First-principles data

Q: What does r2SCAN+SOC give for hole transport in Sr2ZnPN in P21/m?
A: The Seebeck coefficient S at T = 600 K and doping concentration 1e+18 cm⁻³ is 567 uV/K, the Seebeck coefficient S at T = 600 K and doping concentration 1e+19 cm⁻³ is 370 uV/K, the Seebeck coefficient S at T = 600 K and doping concentration 1e+20 cm⁻³ is 183 uV/K and the Seebeck coefficient S at T = 600 K and doping concentration 1e+21 cm⁻³ is 32 uV/K.